Computed values

amorphous InGaZnO_x (In/Ga/Zn molar ratio 4/2/3), O atom (of a hydroxyl; neighbours Ga at 1.93 Å (which has 4 O), In at 2.28 Å (6 O); H at 1.010 Å; 1.01 Å from the defect) at interstitial H (charge +1; as a hydroxyl; nearest metals Ga at 2.4 Å, In at 2.7 Å, Ga at 2.8 Å, In at 2.8 Å and In at 2.8 Å), 1 eV broadening applied, energy calibrant: measured ZnO peak by r2SCAN with half a core hole (remark: not checked against measurements; a learned potential made the glass) -> O K-edge XANES peak height (absolute cross section, peak 1 of 2) 0.77 Mb, O K-edge absorption cross section at the 2nd of 2 peaks 1.40 Mb
gaseous SiFClBrI, name: bromochlorofluoroiodosilane by ωB97X-D3(BJ) -> R_Si–F 1.584 Å, R_Si–Cl 2.018 Å, R_Si–Br 2.177 Å, R_Si–I 2.382 Å, θ(Br–Si–Cl) 110 deg, θ(Br–Si–F) 108 deg
In-terminated InAs(001) capped with Al2O3, mean line of the regular O atoms inside the amorphous Al2O3 in a stack by PBEsol ΔSCF on HSE06 geometries (remark: one small model of the interface) -> O 1s line position on the binding-energy scale (InAs VBM at zero, calibrated to one measured line) 530.93 eV
TiN(111) with 1 ML NH on the next N sites and adsorbed H2O2, coverage 1.08 per nm², reacted: split into O (on Ti) and OH2 (unbound), 1 O-O and 1 O-H bonds opened and 1 O-H bond formed by r2SCAN+rVV10 (remark: not checked against measurements; an idealized termination; other products may be lower) -> ΔE_ads, reactive, from the gas phase (exothermic < 0) -4.15 eV
regular Si-Si bond near the SiO2/Si0.75Ge0.25(001) interface with Si0.75Ge0.25 strained to Si, 1.4 Å into the Si0.75Ge0.25 from interface 1, at a site bonded to 1 O + 3 Si, Fermi level at the VBM of Si0.75Ge0.25 by HSE06 hybrid DFT (remark: one site in one model; not checked against measurements) -> charge-state +2 formation energy measured from the as-built neutral site 1.68 eV, charge-state 0 formation energy measured from the as-built neutral site 0.00 eV
pseudomorphic Pt on Fe(100) by r2SCAN+rVV10 (remark: this method missed its lab check on wetting; the program warned about an electronic state) -> ΔE per atom for adding monolayer 3 from unstrained bulk metal 0.04 eV
H diffusion into the Al/Sc-terminated Al3Sc(111) surface, from the most stable adsorbed state of H to its most stable absorbed state at depth ≤ 2.15 Å, at 1.1 atoms/nm² by BEEF-vdW on rescaled rev-vdW-DF2 geometries (remark: not checked against measurements) -> overall activation barrier E_a (not ZPE-corrected) 0.73 eV
Cu2O (Pn-3m), Cl on O's site next to a vacancy of O, charge -1, atom: Cl with 5 Cu at 2.15 to 2.72 Å, part of the defect by PBEsol ΔSCF on r2SCAN geometries (remark: such values missed their lab check, which had only other elements) -> Cl 2p binding energy minus that of chlorine substituting for oxygen in charge state +1 -3.74 eV
β-Si3N4 (0001) surface with NH2 and NH densities of 6.0 and 6.0 nm⁻², respectively, reaction N-SiCl3* + N2H4 → N-SiCl2(NHNH2)* + HCl (co-reactant's ligand exchange; following N-H* + SiCl4 → N-SiCl3* + HCl; the grafted Si is bonded to one NH of the surface), A = 1.50 nm² per surface cell by r2SCAN+rVV10 (remark: other bonds change too) -> zero-point energy correction to the reaction energy from the separated reactants to the separated products -0.11 eV
Si, Hf_i center, most stable configuration on the diffusion path by DFT (PBEsol) (remark: the same calculation in r2SCAN missed its lab check) -> elastic dipole P at charge +1, Fermi level at the valence band maximum, with P_ij = P δ_ij (positive for expansion of the host) 7.1 eV
isolated neutral Rh–I diatomic system, lowest-energy spin-unrestricted solution found by scalar-relativistic Hartree-Fock (remark: unlike r2SCAN's) -> net number of unpaired electrons at 0.35 Å 4, net number of unpaired electrons at 0.5 Å 2, net number of unpaired electrons at 0.7 Å 2
alpha-Al2O3 (R-3c), Br on O's site, net spin 2 μB at charge +3 and 1 μB at charge +2 by DD-r2SCAN + one-dimensional multiphonon theory with HSE06 coupling (remark: one charge is never the lowest (negative U); the spin is unsure; from an extrapolated curve; the repulsion is overstated; such values missed their lab check badly, and real capture can be far faster) -> direct MPE hole capture cross section at room temperature (initial charge +2) 6.1e-22 cm²
amorphous InGaZnO_x (In/Ga/Zn molar ratio 3/1/1), In atom (bonded to 6 O; 2.73 Å from the defect) at interstitial H (charge +1; as a hydroxyl; nearest metals In at 2.6 Å, In at 2.7 Å, Zn at 2.9 Å, In at 2.9 Å and In at 3.1 Å) by r2SCAN meta-GGA (remark: such values missed their lab check, which had only other elements; a learned potential made the glass) -> indium-115 quadrupolar coupling C_Q -235 MHz, asymmetry parameter η of the electric field gradient tensor 0.38
InGaZnO4 in a low-density amorphous state at 5.24 g/cm³, O atom (bonded to 3 In and 1 Ga; 3.12 Å from the defect) at an O vacancy (charge +2; the missing O was bonded to 1 In, 1 Ga and 1 Zn; nearest metals In at 2.5 Å, Zn at 2.7 Å, Ga at 2.8 Å, Zn at 3.0 Å and In at 3.1 Å) by r2SCAN meta-GGA (remark: not checked against measurements; a learned potential made the glass; without the cell's charged background, about 0.2 eV higher per unit of positive charge; with the core hole its sign may differ) -> O 1s binding energy shift without final-state effects, relative to the O average in the defect-free film 0.73 eV, initial-state ΔBE(O 1s) vs. the same atom without the defect 0.38 eV
hydroxylated HfO2 (monoclinic) (-111), 2.3 terminal + 2.3 bridging OH/nm^2, reaction O-H* + MoF6 → O-MoF5* + HF (first ligand exchange), A = 1.31 nm² per surface cell by ωB97M-V//r2SCAN+rVV10 (remark: not checked against measurements; other bonds change too) -> reactant adsorption energy (negative if bound) -2.84 eV, reaction energy with both reactants and products at infinite separation -3.03 eV, E(adsorbed products) − E(separated reactants), before desorption -2.62 eV
amorphous InGaZnO_x (In/Ga/Zn molar ratio 5/1/3), In atom (with a share of the trapped electrons; neighbours O at 2.22, 2.27, 2.29, 2.31 and 2.31 Å; nearest metal Zn at 2.68 Å; 4.77 Å from the defect) at interstitial H (charge -1; as a hydroxyl; nearest metals Zn at 2.4 Å, Zn at 2.4 Å, In at 2.7 Å, In at 2.7 Å and Ga at 2.7 Å) by HSE06 ΔSCF on r2SCAN geometries (remark: not checked against measurements; a learned potential made the glass; it may ionize in a larger cell; metals trap two of the electrons, and in HSE06 such forms are almost never as stable as charge +1; without the cell's charged background, about 0.2 eV higher per unit of positive charge) -> In 3d binding energy relative to the average for indium in the defect-free film -0.55 eV